Computed values

1. LaFeO3 in Pm-3m, on the lattice of LaAlO3: DFT (PBE) magnetization M 0.55 μB/atom [expt.: unstrained LaFeO3 (orthorhombic perovskite, Pnma): saturation moment per atom 0.0088 μB (single crystal, in a saturating field, weak ferromagnetic moment of canted antiferromagnet, bulk)]
2. vanadium(III) nitride in #225, on the lattice of NbN: DFT (PBEsol) electronic DOS in a window of about ±0.2 eV centered on the Fermi energy 1.268 states/eV per atom, Fermi velocity averaged over the Fermi surface 2.939 10⁵ m/s, spin polarisation in the vicinity of the Fermi level 44.96 %, maximum spin magnetic moment on a single atom 0.714 μB
3. GeSiO4 in #46, at 1.5 GPa: HSE06@PBE calculated band gap 5.88 eV
4. ZnSiN2 in P3m1: DFT (PBE) D_calc 4.681 g/cm3, mean distance to the closest neighbouring atom 1.792 Å, lattice constant a 3.073 Å, unit cell dimension c 5.271 Å, average of the 4 shortest interatomic distances from the Si site 1.834 Å
5. LiAlSn2O6 in #146: r2SCAN meta-GGA (remark: doubtful: it includes the strain energy of another functional's geometry) E_f -2.28 eV atom⁻¹
6. Sc3GaO6 in R3, +3% biaxial strain in the (11-20) plane, other dimensions held: DFT (PBEsol) (remark: doubtful) electron effective mass m* 1.60 mₑ
7. SnGe4Te5 in Cm, +2.4% biaxial strain in the (001) plane, other dimensions held: r2SCAN meta-GGA hole effective mass m_h* harmonically averaged over directions 0.223 mₑ, direction-averaged in-plane stress σ_ip (positive for tension) 2.228 GPa
8. SnSiO4 in #65, +0.8% biaxial strain in the (001) plane: DFT (PBEsol) total energy per atom referenced to zero strain 1.472 meV per atom, direction-averaged in-plane stress σ_ip (positive for tension) 3.193 GPa